| formula | symmetry | case | theory | remark | result |
|---|---|---|---|---|---|
| Cu2ScAlSe4 | I-42m | - | r²SCAN | - | formation energy from the elements -0.95 eV per atom |
| monoclinic C4H12Cl2PtS2 | P21/c, monoclinic | at 1 gigapascals | PET-MAD-S 1.6+D3(BJ) (machine-learned potential) | - | volume 10.5 A^3/atom |
| orthorhombic zinc metasilicate (ZnSiO3) | Ibam, orthorhombic | - | HSE06 | doubtful: a label or description may not fit the structure that was computed | calculated energy gap 5.41 eV |
| orthorhombic AlBi2In | Amm2, orthorhombic | - | PBEsol | - | energy relative to the I-42d ordering 7.405 meV/atom |
| tetragonal Al2GeSe | I-42d, tetragonal | under biaxial strain of -1.6% in the (001) plane | MS1 | - | volume 23.4 A^3/atom |
| La6As3PSe2 | C2/m | - | PBEsol | - | formation energy from the elements -1.75 eV per atom |
| monoclinic Br2ClCs2Hg2I3 | Pm, monoclinic | uniaxially strained by -0.8% along [001] | evGW0@r2SCAN | - | calculated energy gap 4.21 eV |
| triclinic C4H4Cl2 | P-1, triclinic | - | r2SCAN+D3(BJ) | doubtful | directionally averaged hole effective mass (harmonic mean) 3.648 mₑ |
| La2Ag3Al | Fmmm | - | vdW-DF-cx | doubtful: it includes the strain energy of another functional's geometry | formation energy from the elements -0.29 eV per atom |
| triclinic C10H8N2O2Te | P-1, triclinic | - | SevenNet-l3i5+D3(BJ) (machine-learned potential) | doubtful: it relaxed to a cell whose proportions differ from the given one's by over 8% | volume 10.5 A^3/atom |
| trigonal As2CdLaLi | P3m1, trigonal | under biaxial strain of +1.5% in the (0001) plane | r²SCAN | - | directionally averaged hole effective mass (harmonic mean) 0.263 mₑ; E(ε) − E(0) 3.891 meV/atom; average of the two in-plane principal stresses (tension taken as positive) 1.694 GPa |
| La2NiAl4Ge2 | I4/mmm | - | MACE-MPA-0 (machine-learned potential) | - | formation energy from the elements -0.63 eV per atom |
| orthorhombic Al7Lu3 | Cmmm, orthorhombic | - | HSE06 | - | formation energy from the elements -0.30 eV per atom |
| Cs3Tl2GaO6 | C2/m | +1.5% biaxial strain in the (010) plane | MACE-MPA-0 (machine-learned potential) | - | volume 18.0 A^3/atom |
| triclinic AuBr3ClFe | P1, triclinic | - | r2SCAN+D3(BJ) | - | formation energy from the elements -0.69 eV per atom |
| Ca2Ir3Pb | R-3m | - | MACE-MPA-0 (machine-learned potential) | - | elastic constant C44 32.27 GPa; Poisson's ratio (Hill) 0.359; polycrystalline longitudinal sound velocity 3.692 km/s; transverse elastic wave velocity in the polycrystal 1.731 km/s; Debye temperature from elastic wave velocities 213.6 K |